DFT results

compound & space group & theory & result \\
\hline
Fe$_{2}$Sb$_{3}$Se & #6 & r2SCAN & elastic constant (C11) 139 GPa; elastic constant (C12) 56.5 GPa; elastic constant (C13) 28.2 GPa; elastic constant (C22) 76.0 GPa; elastic constant (C23) 14.8 GPa; elastic constant (C33) 186 GPa \\
YTiIr2 & Fm-3m & r2SCAN & magnetisation 0.10 T; spin polarisation at Fermi level 5 % \\
WRh$_{4}$Pt$_{7}$ & #2 & r2SCAN & mean Bader charge (W) 1.41 e; mean Bader charge (Rh) 0.14 e; mean Bader charge (Pt) -0.28 e \\
La$_{3}$RuPd & #2 & r2SCAN & elastic constant (C24) 2.4 GPa; elastic constant (C25) -0.3 GPa; elastic constant (C26) -2.4 GPa; elastic constant (C34) 0.1 GPa; elastic constant (C35) -4.3 GPa; elastic constant (C36) -3.2 GPa \\
Ti$_{3}$In$_{5}$ & #47 & r2SCAN & bulk modulus 85 GPa \\
SrCr$_{2}$SnO$_{6}$ & #146 & r2SCAN+U shifted to the HSE06 gap & refractive index at 589 nm (across c) 2.17; refractive index at 589 nm (along c) 2.13 \\
BiAlS$_{2}$ & #156 & r2SCAN+rVV10 & calculated band gap with spin-orbit coupling 0.00 eV \\
Sc$_{3}$ZrGe$_{2}$C$_{2}$ & #156 & r2SCAN & colour CIELAB (L*) 79; colour CIELAB (a*) -2; colour CIELAB (b*) 7; colour CIELAB (C*) 7 \\
Na(NO$_{3}$)$_{2}$(O$_{2}$) & #2 & r2SCAN+rVV10 & hole density of states mass 9.4 m_e; effective density of valence states at 300 K 7.2e+20 per cm³; distance to the next valence band of its spin 0.40 eV \\
Ca$_{5}$SbP$_{2}$ & #140 & r2SCAN+rVV10 & mean Bader basin volume (Ca) 15.6 Å³; mean Bader basin volume (Sb) 55.9 Å³; mean Bader basin volume (P) 35.8 Å³ \\
Y3Mg3IrZn2 & P-62m & r2SCAN & colour CIELAB (L*) 80; colour CIELAB (a*) -3; colour CIELAB (b*) 13; colour CIELAB (C*) 13 \\
CaLaY2In4 & R-3m & r2SCAN & width of hyperbolic range 0.00 eV; mean interband ε2 from 800 to 2500 nm 28 \\
V2Ni3Ru & Cmmm & r2SCAN & formation energy -0.18 eV per atom \\
Ca$_{6}$Te$_{5}$ & #12 & r2SCAN+rVV10 & volume 33.8 Å³ per atom \\
Fr$_{3}$Ag$_{3}$Bi$_{2}$ & #166 & r2SCAN+rVV10 & energy above hull 22 meV/atom; density 7.52 g/cm³; formation energy with spin-orbit coupling -0.279 eV/atom \\
C$_{8}$H$_{8}$O$_{4}$F$_{2}$ & #2 & r2SCAN+rVV10 shifted to the HSE06 gap & refractive index at 589 nm (at 21° from c) 1.47; refractive index at 589 nm (at 27° from b) 1.70; refractive index at 589 nm (at 38° from a) 2.37 \\
Ta$_{2}$Nb$_{4}$Mo & #2 & r2SCAN & elastic constant (C11) 225 GPa; elastic constant (C12) 173 GPa; elastic constant (C13) 171 GPa; elastic constant (C22) 245 GPa; elastic constant (C23) 172 GPa; elastic constant (C33) 241 GPa \\
C22H20N2O8 & P-1 & r2SCAN+rVV10 & elastic constant (C24) -3.9 GPa; elastic constant (C25) 1.7 GPa; elastic constant (C26) -4.2 GPa; elastic constant (C34) -11.5 GPa; elastic constant (C35) -12.1 GPa; elastic constant (C36) 2.6 GPa \\
TaCoAl$_{2}$ & #123 & r2SCAN & field gradient Vzz (Ta) 14.9 ×10²¹ V/m²; field gradient's asymmetry (Ta) 0.00; quadrupole coupling size (Ta) 1143 MHz; highest NQR line (Ta) 245 MHz; field gradient Vzz (Co) 2.95 ×10²¹ V/m²; field gradient's asymmetry (Co) 0.00 \\
CsICl6 & C2/c & r2SCAN+rVV10 & distance to the next valence band 0.08 eV \\
Y4Sc3S8 & C2/m & r2SCAN & permittivity at 633 nm (ε1) -1.8; permittivity at 633 nm (ε2) 1.5 \\
NiRh4In5 & P4/mmm & r2SCAN & interband ε2 (3 eV) 9.9; interband ε2 (5 eV) 9.4 \\
HfZnGe$_{2}$ & #129 & r2SCAN & colour CIELAB (L*) 78; colour CIELAB (a*) 2; colour CIELAB (b*) 2; colour CIELAB (C*) 3 \\
TiPdAg & #129 & r2SCAN & bulk modulus 129 GPa \\